Crystal & Case & Theory & Result \\
\hline
post-reaction adduct of Ni(acetylacetonate)2 + SiCl$_{4}$ → Ni(acetylacetonate)Cl + SiCl$_{3}$OC(CH$_{3}$)(CHC(CH$_{3}$)(O)) in the gas phase & triplet; acac: acetylacetonate & ωB97X-D3(BJ) & Si-O bond distance (bond that forms during the reaction) 1.70 Å; MBO(Si–O) for the bond formed during the reaction 1.78 \\
first transition state in the aqueous cleavage of the Si-O bond of Si(OH)3-OAl(OH)3⁻ (a cluster model of a silicate of Al) by water (helped by H3PO4) & 3 further explicit waters, etchant at 1 mol/L, associative path; at this point: Si-O forms and H transfer & B3LYP-D4/C-PCM & Si-O bond distance (bond to the leaving group) 1.682 Å; absolute value of the imaginary frequency 611 cm^-1; silicon–oxygen separation along the forming bond 1.979 Å; angle of the bond being formed to the leaving-group bond 87 degrees \\
second intermediate in the aqueous cleavage of the Si-O bond of Si(OH)3-OB(OH)3⁻ (a cluster model of borosilicate glass) by H3PO4 with H3O⁺ & 3 further explicit waters, etchant at 1 mol/L, its parts already together, associative path; at this point: adduct & B3LYP-D4/C-PCM & Si-O bond distance (bond to the leaving group) 1.974 Å \\
the second transition state in the aqueous cleavage of the Si-O bond of Si(OSi(OH)3)(OH)2-OSi(OH)3 (a cluster model of SiO2) by water (helped by H3PO4) & 3 further explicit waters, etchant at 1 mol/L, associative path; at this point: Si-O breaks and 2 H transfers & B3LYP-D4/C-PCM & Si-O bond distance (bond to the leaving group) 1.956 Å; absolute value of the imaginary frequency 426 cm^-1 \\
second transition state in the aqueous cleavage of the Si-O bond of Si(CH2CH2CF3)(OH)2-OSiH3 (a cluster model of a low-k film or a silane's monolayer) by HF with H3O⁺ & 3 further explicit waters, etchant at 1 mol/L, its parts already together, associative path; at this point: H transfer & B3LYP-D4/C-PCM & Si-O bond distance (bond to the leaving group) 1.836 Å; absolute value of the imaginary frequency 429 cm^-1 \\
the second intermediate in the aqueous cleavage of the Si-O bond of Si(OH)F2-OSiH3 (a cluster model of SiO2) by OH⁻ & 6 further explicit waters, etchant at 1 mol/L, associative path; at this point: adduct & B3LYP-D4/C-PCM & Si-O bond distance (bond to the leaving group) 1.666 Å \\